formula; space group; system; method; remark; result
Ti3WMo2B4; Amm2, No. 38; -; DFT (r2SCAN); -; "G 198 GPa; Young's modulus 473 GPa"
SnS2; R-3m; (0001) surface; r2SCAN+rVV10; -; surface energy per unit area 0.14 J m⁻²
FeSiB(151) surface; Cmcm, No. 63; -; DFT (r2SCAN); -; work function φ 4.73 eV
TlCrS2; R3m, No. 160; -; PBEsol+DMFT at 600 K with a fixed double counting; -; proportion of states on the magnetic ions at the poorer edge of the DMFT band gap, defined as 0 if the gap is absent or set by a broad band 19 %
Zr3WN6; Cmc21; -; DFT (r2SCAN); -; magnetic moment 0.00 μB per atom
Fe5Ni2; C2/m, No. 12; -; DFT (PBEsol); the magnetic order is undecided; magnetic moment 0.00 μB per atom
Rb2Sb2Te5; P-1; -; G₀W₀@r2SCAN, before the exciton; -; theoretical fundamental gap from G0W0 without electron–hole interaction 0.84 eV
chalcopyrite-type CuPN2; -; -; r2SCANh; -; volume per atom 9.5 A^3/atom